Calculated properties

* HfO2(-111) (monoclinic, fluorinated, 18.3 F/nm²), one impact of a neutral 25 eV He atom, straight down the normal, aimed 1.14 Å off the F atom sitting 1.0 Å above the top and 1.30 Å off the Hf atom sitting 0.5 Å below the top, slab at 0 K, at the point of strongest force on the projectile: r2SCAN+rVV10 on r2SCAN geometries (remark: not checked against measurements; one trajectory, not a mean) potential energy (relative to the slab at rest and the projectile far away) 16.74 eV
* F-Si(100)(2×1) with one Si-F bond on each dimer atom, one impact of a neutral 50 eV Ar atom, at the instant of maximum force on the projectile, normal incidence onto a 0 K slab, aimed 0.1 Å from the highest Si, flight line 0.59 Å from F (1.5 Å above the top) and 0.10 Å from Si (at the top): PBEsol on r2SCAN geometries (remark: not checked against measurements; one trajectory, not a mean) potential energy (relative to the slab at rest and the projectile far away) 14.99 eV
* HF-dosed α-quartz SiO2(0001) (9.7 geminal silanols nm⁻², 5.6 HF nm⁻²), one impact of a neutral 25 eV Ar atom, incident along the normal, aimed at a point 0.1 Å from the highest Si atom, on a line that passes 0.63 Å from O 3.1 Å above the top and 0.63 Å from H 2.6 Å above the top, slab at 0 K, at the moment of the greatest force on the projectile: r2SCAN meta-GGA (remark: not checked against measurements; one trajectory, not a mean) potential energy (relative to the slab at rest and the projectile far away) 7.01 eV
* bare Ru(0001), one impact of a neutral 5 eV O atom, incident along the normal, on a line that passes 0.77 Å from Ru at the top and 1.30 Å from Ru 2.0 Å below the top, slab at 0 K, at the moment of the greatest force on the projectile: PBEsol on r2SCAN geometries (remark: not checked against measurements; one trajectory, not a mean) potential energy (relative to the slab at rest and the projectile far away) 1.50 eV